Computed values

K3InP2 [Ibam]
functional: r2SCAN+rVV10
square root of the a-axis mean-square displacement of P at 298 K: 0.128 Å
square root of the b-axis mean-square displacement of P at 298 K: 0.134 Å
298 K rms displacement ⟨u_c²⟩^(1/2) of phosphorus atoms: 0.123 Å

MnThTe3 [Cmcm]
functional: r2SCAN+rVV10
square root of the a-axis mean-square displacement of Te at 298 K: 0.096 Å
square root of the b-axis mean-square displacement of Te at 298 K: 0.100 Å
298 K rms displacement ⟨u_c²⟩^(1/2) of tellurium atoms: 0.091 Å

Cr2F5 [C2/c]
functional: r2SCAN+U
square root of the a-axis mean-square displacement of Cr at 298 K: 0.100 Å
square root of the b-axis mean-square displacement of Cr at 298 K: 0.081 Å
298 K rms displacement ⟨u_c²⟩^(1/2) of chromium atoms: 0.081 Å
square root of the a-axis mean-square displacement of F at 298 K: 0.135 Å
square root of the b-axis mean-square displacement of F at 298 K: 0.115 Å
298 K rms displacement ⟨u_c²⟩^(1/2) of fluorine atoms: 0.129 Å

BaSrMgP2 [Cmc21]
functional: r2SCAN+rVV10
square root of the a-axis mean-square displacement of Mg at 298 K: 0.090 Å
square root of the b-axis mean-square displacement of Mg at 298 K: 0.099 Å
298 K rms displacement ⟨u_c²⟩^(1/2) of magnesium atoms: 0.112 Å
square root of the a-axis mean-square displacement of P at 298 K: 0.087 Å
square root of the b-axis mean-square displacement of P at 298 K: 0.096 Å
298 K rms displacement ⟨u_c²⟩^(1/2) of phosphorus atoms: 0.104 Å

CaGaAlSe4 [P4/nbm]
functional: r2SCAN+rVV10
298 K rms displacement ⟨u_c²⟩^(1/2) of calcium atoms: 0.146 Å
root-mean-square displacement of calcium perpendicular to the c axis at 298 K: 0.122 Å
298 K rms displacement ⟨u_c²⟩^(1/2) of gallium atoms: 0.084 Å
root-mean-square displacement of gallium perpendicular to the c axis at 298 K: 0.107 Å
298 K rms displacement ⟨u_c²⟩^(1/2) of aluminum atoms: 0.081 Å
root-mean-square displacement of aluminum perpendicular to the c axis at 298 K: 0.112 Å

Mg3CdO4 [Pmmm]
functional: DFT-r2SCAN
square root of the a-axis mean-square displacement of O at 298 K: 0.074 Å
square root of the b-axis mean-square displacement of O at 298 K: 0.074 Å
298 K rms displacement ⟨u_c²⟩^(1/2) of oxygen atoms: 0.073 Å

Ba3MgGe2 [Ibam]
functional: DFT-r2SCAN
square root of the a-axis mean-square displacement of Ge at 298 K: 0.116 Å
square root of the b-axis mean-square displacement of Ge at 298 K: 0.124 Å
298 K rms displacement ⟨u_c²⟩^(1/2) of germanium atoms: 0.124 Å

Cs2NaScP2 [Ibam]
functional: r2SCAN+rVV10
square root of the a-axis mean-square displacement of Sc at 298 K: 0.099 Å
square root of the b-axis mean-square displacement of Sc at 298 K: 0.113 Å
298 K rms displacement ⟨u_c²⟩^(1/2) of scandium atoms: 0.090 Å
square root of the a-axis mean-square displacement of P at 298 K: 0.111 Å
square root of the b-axis mean-square displacement of P at 298 K: 0.123 Å
298 K rms displacement ⟨u_c²⟩^(1/2) of phosphorus atoms: 0.104 Å

wurtz-stannite Li2CdSiS4
functional: DFT-r2SCAN
square root of the a-axis mean-square displacement of Li at 298 K: 0.141 Å
square root of the b-axis mean-square displacement of Li at 298 K: 0.142 Å
298 K rms displacement ⟨u_c²⟩^(1/2) of lithium atoms: 0.147 Å
square root of the a-axis mean-square displacement of Cd at 298 K: 0.124 Å
square root of the b-axis mean-square displacement of Cd at 298 K: 0.133 Å
298 K rms displacement ⟨u_c²⟩^(1/2) of cadmium atoms: 0.128 Å

NiAs-type MgSe [P63/mmc]
functional: DFT-r2SCAN
298 K rms displacement ⟨u_c²⟩^(1/2) of magnesium atoms: 0.095 Å
root-mean-square displacement of magnesium perpendicular to the c axis at 298 K: 0.109 Å
298 K rms displacement ⟨u_c²⟩^(1/2) of selenium atoms: 0.088 Å
root-mean-square displacement of selenium perpendicular to the c axis at 298 K: 0.084 Å

BaPdS2 [Cmcm]
functional: r2SCAN+rVV10
square root of the a-axis mean-square displacement of S at 298 K: 0.099 Å
square root of the b-axis mean-square displacement of S at 298 K: 0.106 Å
298 K rms displacement ⟨u_c²⟩^(1/2) of sulfur atoms: 0.117 Å

FrK2Au3Bi2 [R-3m]
functional: r2SCAN+rVV10
298 K rms displacement ⟨u_c²⟩^(1/2) of bismuth atoms: 0.128 Å
root-mean-square displacement of bismuth perpendicular to the c axis at 298 K: 0.155 Å

Y2SnTe4 [C2/m]
functional: r2SCAN+rVV10
square root of the a-axis mean-square displacement of Te at 298 K: 0.117 Å
square root of the b-axis mean-square displacement of Te at 298 K: 0.109 Å
298 K rms displacement ⟨u_c²⟩^(1/2) of tellurium atoms: 0.111 Å

Mg3SeO6 [R-3]
functional: DFT-r2SCAN
298 K rms displacement ⟨u_c²⟩^(1/2) of magnesium atoms: 0.071 Å
root-mean-square displacement of magnesium perpendicular to the c axis at 298 K: 0.069 Å
298 K rms displacement ⟨u_c²⟩^(1/2) of selenium atoms: 0.052 Å
root-mean-square displacement of selenium perpendicular to the c axis at 298 K: 0.050 Å
298 K rms displacement ⟨u_c²⟩^(1/2) of oxygen atoms: 0.070 Å
root-mean-square displacement of oxygen perpendicular to the c axis at 298 K: 0.069 Å

LaInPO [R-3m]
functional: DFT-r2SCAN
298 K rms displacement ⟨u_c²⟩^(1/2) of oxygen atoms: 0.086 Å
root-mean-square displacement of oxygen perpendicular to the c axis at 298 K: 0.087 Å

KFeSe2 [C2/c]
functional: r2SCAN+rVV10
square root of the a-axis mean-square displacement of K at 298 K: 0.175 Å
square root of the b-axis mean-square displacement of K at 298 K: 0.165 Å
298 K rms displacement ⟨u_c²⟩^(1/2) of potassium atoms: 0.163 Å
square root of the a-axis mean-square displacement of Fe at 298 K: 0.125 Å
square root of the b-axis mean-square displacement of Fe at 298 K: 0.132 Å
298 K rms displacement ⟨u_c²⟩^(1/2) of iron atoms: 0.101 Å

Janus SnSeS [P3m1]
functional: r2SCAN+rVV10
298 K rms displacement ⟨u_c²⟩^(1/2) of tin atoms: 0.149 Å
root-mean-square displacement of tin perpendicular to the c axis at 298 K: 0.085 Å
298 K rms displacement ⟨u_c²⟩^(1/2) of selenium atoms: 0.130 Å
root-mean-square displacement of selenium perpendicular to the c axis at 298 K: 0.098 Å
298 K rms displacement ⟨u_c²⟩^(1/2) of sulfur atoms: 0.130 Å
root-mean-square displacement of sulfur perpendicular to the c axis at 298 K: 0.100 Å

MnInCr2O6 [P1]
functional: r2SCAN+U
square root of the a-axis mean-square displacement of Mn at 298 K: 0.057 Å
square root of the b-axis mean-square displacement of Mn at 298 K: 0.058 Å
298 K rms displacement ⟨u_c²⟩^(1/2) of manganese atoms: 0.059 Å
square root of the a-axis mean-square displacement of In at 298 K: 0.061 Å
square root of the b-axis mean-square displacement of In at 298 K: 0.060 Å
298 K rms displacement ⟨u_c²⟩^(1/2) of indium atoms: 0.064 Å

SrCaMgSbAs [Cmc21]
functional: r2SCAN+rVV10
square root of the a-axis mean-square displacement of Sr at 298 K: 0.110 Å
square root of the b-axis mean-square displacement of Sr at 298 K: 0.098 Å
298 K rms displacement ⟨u_c²⟩^(1/2) of strontium atoms: 0.120 Å
square root of the a-axis mean-square displacement of Ca at 298 K: 0.105 Å
square root of the b-axis mean-square displacement of Ca at 298 K: 0.107 Å
298 K rms displacement ⟨u_c²⟩^(1/2) of calcium atoms: 0.091 Å

Fe6GeSi [P4/mmm]
functional: DFT-r2SCAN
298 K rms displacement ⟨u_c²⟩^(1/2) of iron atoms: 0.070 Å
root-mean-square displacement of iron perpendicular to the c axis at 298 K: 0.070 Å
298 K rms displacement ⟨u_c²⟩^(1/2) of germanium atoms: 0.069 Å
root-mean-square displacement of germanium perpendicular to the c axis at 298 K: 0.068 Å
298 K rms displacement ⟨u_c²⟩^(1/2) of silicon atoms: 0.071 Å
root-mean-square displacement of silicon perpendicular to the c axis at 298 K: 0.072 Å

RbSm2Ag3Se5 [Cmcm]
functional: r2SCAN+rVV10
square root of the a-axis mean-square displacement of Sm at 298 K: 0.094 Å
square root of the b-axis mean-square displacement of Sm at 298 K: 0.107 Å
298 K rms displacement ⟨u_c²⟩^(1/2) of samarium atoms: 0.092 Å
square root of the a-axis mean-square displacement of Se at 298 K: 0.103 Å
square root of the b-axis mean-square displacement of Se at 298 K: 0.103 Å
298 K rms displacement ⟨u_c²⟩^(1/2) of selenium atoms: 0.101 Å

Ba2PbB6O12 [R-3c]
functional: DFT-r2SCAN
298 K rms displacement ⟨u_c²⟩^(1/2) of barium atoms: 0.139 Å
root-mean-square displacement of barium perpendicular to the c axis at 298 K: 0.098 Å
298 K rms displacement ⟨u_c²⟩^(1/2) of lead atoms: 0.132 Å
root-mean-square displacement of lead perpendicular to the c axis at 298 K: 0.100 Å
298 K rms displacement ⟨u_c²⟩^(1/2) of boron atoms: 0.146 Å
root-mean-square displacement of boron perpendicular to the c axis at 298 K: 0.095 Å

RbCdCl3 [Pnma]
functional: r2SCAN+rVV10
square root of the a-axis mean-square displacement of Rb at 298 K: 0.159 Å
square root of the b-axis mean-square displacement of Rb at 298 K: 0.141 Å
298 K rms displacement ⟨u_c²⟩^(1/2) of rubidium atoms: 0.148 Å
square root of the a-axis mean-square displacement of Cd at 298 K: 0.148 Å
square root of the b-axis mean-square displacement of Cd at 298 K: 0.121 Å
298 K rms displacement ⟨u_c²⟩^(1/2) of cadmium atoms: 0.137 Å

Cr2NiB2 [Immm]
functional: DFT-r2SCAN
square root of the a-axis mean-square displacement of B at 298 K: 0.060 Å
square root of the b-axis mean-square displacement of B at 298 K: 0.063 Å
298 K rms displacement ⟨u_c²⟩^(1/2) of boron atoms: 0.076 Å

BiScO3 [C2/c]
functional: DFT-r2SCAN
square root of the a-axis mean-square displacement of Bi at 298 K: 0.086 Å
square root of the b-axis mean-square displacement of Bi at 298 K: 0.078 Å
298 K rms displacement ⟨u_c²⟩^(1/2) of bismuth atoms: 0.083 Å
square root of the a-axis mean-square displacement of Sc at 298 K: 0.071 Å
square root of the b-axis mean-square displacement of Sc at 298 K: 0.072 Å
298 K rms displacement ⟨u_c²⟩^(1/2) of scandium atoms: 0.068 Å

Hf2ZrN4 [Cmcm]
functional: DFT-r2SCAN
square root of the a-axis mean-square displacement of Hf at 298 K: 0.053 Å
square root of the b-axis mean-square displacement of Hf at 298 K: 0.054 Å
298 K rms displacement ⟨u_c²⟩^(1/2) of hafnium atoms: 0.059 Å
square root of the a-axis mean-square displacement of Zr at 298 K: 0.059 Å
square root of the b-axis mean-square displacement of Zr at 298 K: 0.062 Å
298 K rms displacement ⟨u_c²⟩^(1/2) of zirconium atoms: 0.073 Å

Lu4Hf3O12 [P-1]
functional: DFT-r2SCAN
square root of the a-axis mean-square displacement of Lu at 298 K: 0.064 Å
square root of the b-axis mean-square displacement of Lu at 298 K: 0.060 Å
298 K rms displacement ⟨u_c²⟩^(1/2) of lutetium atoms: 0.061 Å
square root of the a-axis mean-square displacement of Hf at 298 K: 0.055 Å
square root of the b-axis mean-square displacement of Hf at 298 K: 0.056 Å
298 K rms displacement ⟨u_c²⟩^(1/2) of hafnium atoms: 0.065 Å

K(H3PO4)(H2PO4) [P21/c]
functional: DFT-r2SCAN
square root of the a-axis mean-square displacement of P at 298 K: 0.137 Å
square root of the b-axis mean-square displacement of P at 298 K: 0.156 Å
298 K rms displacement ⟨u_c²⟩^(1/2) of phosphorus atoms: 0.135 Å
square root of the a-axis mean-square displacement of O at 298 K: 0.174 Å
square root of the b-axis mean-square displacement of O at 298 K: 0.194 Å
298 K rms displacement ⟨u_c²⟩^(1/2) of oxygen atoms: 0.166 Å

SrAuIn [Pnma]
functional: DFT-r2SCAN
square root of the a-axis mean-square displacement of In at 298 K: 0.115 Å
square root of the b-axis mean-square displacement of In at 298 K: 0.105 Å
298 K rms displacement ⟨u_c²⟩^(1/2) of indium atoms: 0.104 Å

SnBrCl [Pnma]
functional: r2SCAN+rVV10
square root of the a-axis mean-square displacement of Cl at 298 K: 0.134 Å
square root of the b-axis mean-square displacement of Cl at 298 K: 0.161 Å
298 K rms displacement ⟨u_c²⟩^(1/2) of chlorine atoms: 0.142 Å

Li2UBr6 [C2/m]
functional: r2SCAN+U
square root of the a-axis mean-square displacement of Br at 298 K: 0.185 Å
square root of the b-axis mean-square displacement of Br at 298 K: 0.181 Å
298 K rms displacement ⟨u_c²⟩^(1/2) of bromine atoms: 0.166 Å

SrTaF7 [P21/m]
functional: DFT-r2SCAN
square root of the a-axis mean-square displacement of F at 298 K: 0.123 Å
square root of the b-axis mean-square displacement of F at 298 K: 0.134 Å
298 K rms displacement ⟨u_c²⟩^(1/2) of fluorine atoms: 0.125 Å